Crystal & Space group & System & Functional & Remark & Result & experimental value \\
\hline
monoclinic Mg$_{4}$HfTi$_{3}$N$_{8}$ & P2/m, no. 10 & - & r2SCAN+rVV10 & - & E$_{f}$ -1.64 eV/atom & - \\
zinc-blende CdSe & - & - & HSE06 & - & computed direct band gap 1.49 eV; computed band gap including spin-orbit coupling 1.35 eV & band gap = 1.7 eV (zincblende, 300 K), band gap = 1.7 eV (sphalerite, 300 K, direct) \\
tetragonal CsIn$_{4}$As$_{3}$Se$_{2}$ & P-4m2, no. 115 & - & r2SCAN+rVV10 & - & crystallographic density D$_{x}$ 5.39 g/cm^3; energy above the convex hull of competing phases 21 meV atom⁻¹; cohesive energy (E$_{coh}$) 3.25 eV/atom & - \\
monoclinic CsAlS$_{2}$ & C2/c, no. 15 & - & r²SCAN & - & volume per atom 31.3 Å³/atom & - \\
triclinic Sr$_{6}$LaCuNi$_{4}$Te$_{4}$O$_{24}$ & P-1, no. 2 & (0 0 1) surface plane, on: cation & r2SCAN+U & with the H2O split & H$_{2}$O adsorption energy at a metal or metalloid cation site -1.56 eV; ΔΔE_ads(CO − H$_{2}$O) at a metal/metalloid ion site 0.07 eV & - \\
hexagonal Mg$_{4}$PoSe$_{3}$ & P-6m2, no. 187 & - & r²SCAN & - & volume per atom 22.6 Å³/atom & - \\
MgZn5Ga3Sb3N12 & Pc & N vacancy & a hydrogen-like model (on r2SCAN+rVV10's band mass) & a hydrogen-like estimate & depth of the defect donor level below the conduction band edge (DD-RSH-CAM functional) 0.02 eV; depth of the deepest anion vacancy level from the nearest band edge (DD-RSH-CAM) 0.02 eV & - \\
hexagonal In$_{4}$AsP$_{3}$ & P6$_{3}$mc, no. 186 & - & HSE06 & - & computed direct band gap 1.21 eV; computed band gap including spin-orbit coupling 1.15 eV & - \\